Calculated properties

* amorphous In-Ga-Zn oxide (In:Ga:Zn = 1:3:2), O atom (bonded to 2 In and 2 Zn at 1.95 to 2.19 Å), defect-free, quenched sample 3: r2SCAN meta-GGA (remark: such values missed their lab check; a learned potential made the glass; the sign means little, as η is near 1) quadrupole coupling C_Q of ¹⁷O 1.76 MHz, field-gradient asymmetry η 0.96
* aqueous-phase reaction in which ClO⁻ oxidizes the Ge-Ge bond of the germanium model cluster Ge(GeH₃)(OH)₂-GeH₃, with 3 extra water molecules treated explicitly, 1 mol L⁻¹ etchant, oxidation via a multistep mechanism: ωB97M-V/C-PCM//B3LYP-D4 (remark: this method missed its lab check; ωB97M-V's barriers for Ge and SiGe are far above those from measured etch rates) Gibbs energy barrier at 25 °C (largest rise from the reactants or any minimum reached first) 71.7 kJ/mol, log10 of the Eyring rate per bond in s⁻¹ (25 °C, 1 mol/L of etchant) 0.2
* F_O defect in amorphous InGaZnO₄, charge +1, as a fluoride ion, with F bonded to Zn at 2.01 Å, In at 2.28 Å, In at 2.31 Å, In at 2.58 Å: r2SCAN meta-GGA (remark: a learned potential made the glass) highest harmonic wavenumber of the defect's atoms, with the host held 390 cm-1, Bader charge of that F -0.81 e
* the gas-phase dissociative electron attachment e⁻ + MoCpCl(CO) → MoCl(CO) + Cp⁻: B2GP-PLYP-D3(BJ)//ωB97X-D3(BJ) (remark: not checked against measurements) thermochemical threshold energy at 0 K 2.27 eV